r2SCAN+rVV10 predicts that the band of the twist of SiH2 bonded to two Si (one mode per cell) at the reacting site before the step Cl* + H* → HCl(g) (with one atom from each of two neighbouring top atoms that aren't dimerised (SiH-Cl and SiH-H); each site atom also has an outer H) on Si(001)-2×1 with all other surface sites capped by H (2.4 nm² cell) (remark: not checked against measurements; this method's intensities are noisy on Si and Ge, and weak ones by twofold or more) has an out-of-plane IR intensity per cell of 0.4 km/mol.

r2SCAN+rVV10 gives wurtzite Al0.83Sc0.17N containing 8.33 at.% lanthanum relative to total cations (stress-free, one quasi-random Al36Sc8La4N48 cell, lowest unconstrained path found for polarization reversal in 48 formula units) a cell volume per cation at the saddle point of 23.88 Å3, a (c/a)_TS of 1.593 and a theoretical bandgap energy (at the transition state) of 2.74 eV.

DD-PBE0 on HSE06 geometries predicts that a Mg–O defect pair (MgSi–ON) in beta-N4Si3 (charge +1, spin 1, on the N site with 3 Si at a mean 1.74 Å, about C1 symmetry, nucleus: N with 2 Si at 1.74 Å and 1 Mg at 1.97 Å, with the most spin) has an isotropic ¹⁴N hfcc of 11.7 MHz, a nitrogen-14 anisotropic hyperfine parameter (A∥ − a)/2 of 17.7 MHz, a ¹⁴N nuclear quadrupole coupling constant of 4.78 MHz and a N↑ − N↓ in the atom's Voronoi cell of 0.734 electrons.

r2SCAN+rVV10 gives one HCl molecule in organosilicate glass (SiCOH) with one methyl group to three Si (modelled as Si30C10O55H30) (at one cell's lowest site, centred 2.58 Å from the nearest atom of the undisturbed glass, closest contact H to O 1.78 Å, at rest) (remark: the glass is a bond-switching model) a highest harmonic eigenfrequency of the guest with the glass immobilised of 2580 cm⁻¹, a harmonic vibrational frequency of the guest's 2nd highest mode with the glass atoms frozen of 540 cm⁻¹, a 3rd highest harmonic frequency from the guest-only partial Hessian of 430 cm⁻¹, a harmonic vibrational frequency of the guest's 4th highest mode with the glass atoms frozen of 130 cm⁻¹, a harmonic vibrational frequency of the guest's 5th highest mode with the glass atoms frozen of 80 cm⁻¹ and a harmonic vibrational frequency of the guest's 6th highest mode with the glass atoms frozen of 30 cm⁻¹.

DD-PBE0 on HSE06 geometries predicts that a substitutional Al impurity at the Ti site (AlTi) in anatase (O2Ti) (charge +1, spin 1, about Cs symmetry, nucleus: Al with 6 O at 1.87 to 2.06 Å, part of the defect, 1.98 Å from the atom with the most spin) (remark: a lower, rearranged state exists; the isotropic part lacks core polarization) has an isotropic component of the aluminum-27 hyperfine interaction of -15.1 MHz and a ²⁷Al dipolar hyperfine coupling b (A∥ = a_iso + 2b) of -0.50 MHz.

LAK on r2SCAN geometries gives an In atom (neighbours O at 2.03, 2.14, 2.18, 2.23, 2.26 and 2.55 Å; nearest metal Ga at 2.86 Å; 4.3 Å from the defect) at an O vacancy (charge +1; the missing O was bonded to 2 Ga and 1 Zn; nearest metals Ga at 1.5 Å, Ga at 1.8 Å, Zn at 2.0 Å, In at 3.2 Å and Zn at 3.2 Å) in amorphous In-Ga-Zn oxide (In:Ga:Zn = 1:1:2) (remark: not checked against measurements; a learned potential made the glass; the structure isn't a minimum in HSE06; the isotropic part lacks core polarization; this form is never the stable one in HSE06) a ¹¹⁵In isotropic hyperfine coupling constant of 41.6 MHz, a smallest-magnitude eigenvalue of the In-115 hyperfine matrix of 40.5 MHz, a ¹¹⁵In A-tensor principal value (middle by absolute value) of 40.9 MHz and a largest-magnitude principal value of the ¹¹⁵In hyperfine tensor of 43.6 MHz.

LC-ωPBE-D3(BJ)/SMD//B3LYP-D4 with no outer waters predicts that the aqueous conversion of [Co(C6H5O3)(H2O)4]⁺ (octahedral, quartet, ligand bound by 1 carbonyl O and 1 phenolic O) to [Co(C6H5O3)(H2O)3]⁺ (trigonal bipyramidal, quartet, ligand bound by 1 carbonyl O and 1 phenolic O) (balanced by liquid water; ligand, in any protonation state: maltolate) (remark: not checked against measurements) has a standard Gibbs free energy change at 25 °C of 5.0 kJ mol⁻¹.

rev-vdW-DF2//r2SCAN+rVV10 gives the reaction HfCp(NMe2)3 → Hf(C5H5)(NMe2)2* + NMe2* (HfCp(NMe2)3 = (cyclopentadienyl)tris(dimethylamido)hafnium) at a full inhibitor layer of CF3COOH (bound by CF3COOH → C2O2F3* + ½ H2; 6.3 per nm²), less one molecule per cell, on clean Ru(0001) surface (1.57 nm² cell) (remark: not checked against measurements; the inhibitors move aside, over an unknown barrier) a reaction energy to the adsorbed products, relative to the separated reactants of 1.27 eV.

r2SCAN-D4//ωB97X-D3(BJ) gives the gas-phase reaction MoCl5 + Si(OSiH3)3 → MoCl4 + SiCl(OSiH3)3 (second reactant: a molecular model of an E′ centre, which is a threefold Si with an unpaired electron; surface modeled: silica) (remark: not checked against measurements) a ΔrH(298 K) of -284.7 kJ mol⁻¹.

HSE06 + Boltzmann transport with a constant mean free path predicts that B2Ca3Ni7 (R-3m) (r2SCAN structure) (remark: not checked against measurements) has a transverse orbital magnetoresistance ratio averaged over three axes for field times mean free path of 100 T nm of 3.5 %, a transverse orbital magnetoresistance ratio averaged over three axes for field times mean free path of 1000 T nm of 87 %, a longitudinal orbital MR (three-axis average, field × mean free path = 100 T nm) of 2.3 % and a longitudinal orbital MR (three-axis average, field × mean free path = 1000 T nm) of 36 %.

r2SCAN+rVV10//rev-vdW-DF2 gives MoOCl4* → MoOCl3* + Cl* on Mo(110) precovered with 3.6 C2H5/nm² (1.12 nm² cell) (remark: the same calculation in rev-vdW-DF2 missed its lab check on clean surfaces' barriers; the layer rearranges into a higher form than its reference, and a lower one may exist) a saddle-point energy with respect to the gaseous reactant of -6.05 eV.

r²SCAN gives wz-AlN with Zr and compensating vacancies on 6.25% and 2.08% of the cation lattice sites, respectively ((0001) film at +2% biaxial strain, one quasi-random Al44Zr3N48 cell, single domain) (remark: the same calculation in r2SCAN+rVV10 missed its lab check) an out-of-plane d33,f of a substrate-clamped film of 9.05 pm/V.

PBEsol on r2SCAN geometries gives Ru migration by the vacancy mechanism in Zr (P63/mmc) (on Zr's site, paired with a vacancy of Zr) (remark: the same calculation in r2SCAN missed its lab check on differences between solutes) an activation energy of diffusion with equilibrium vacancies of 2.83 eV and an activation energy for diffusion with a frozen-in vacancy concentration of 0.65 eV.

r²SCAN predicts that an O atom (bonded to 2 Ga and 1 Zn at 1.84 to 2.00 Å) in amorphous In-Ga-Zn oxide (In:Ga:Zn = 2:2:1) (defect-free, quenched sample 3) (remark: such values missed their lab check; a learned potential made the glass) has an oxygen-17 quadrupolar coupling C_Q of 4.17 MHz and a ηQ of 0.42.

HSE06 on r2SCAN geometries gives a Zn atom (neighbours O at 1.88, 1.95, 2.03 and 2.05 Å; nearest metal Zn at 2.79 Å; 4.51 Å from the defect) at an O vacancy (charge +1; the missing O was bonded to 3 Ga; nearest metals Ga at 1.7 Å, Ga at 1.7 Å, Zn at 3.1 Å, Ga at 3.3 Å and Zn at 3.3 Å) in amorphous In-Ga-Zn-O (In:Ga:Zn = 1:3:2) (remark: a learned potential made the glass; this form is never the stable one in HSE06) a s-channel spin population in the atom's projector augmented-wave sphere of 0.002 electrons, a np↑ − np↓ within the atomic PAW sphere of 0.003 electrons and an on-site d spin population (PAW sphere) of 0.002 electrons.

HSE predicts that regular homopolar Si-Si bond near the Si4O5N2/Si(001) interface (1.0 Å into the Si from interface 1, total charge 0, reaction: Si-Si + NH3 → Si-NH2 + H-Si) (remark: one path at one site in one model; not checked against measurements) has an activation barrier in the forward direction of 2.41 eV, a reverse barrier of 1.67 eV and a total-energy change from initial to final state of 0.74 eV.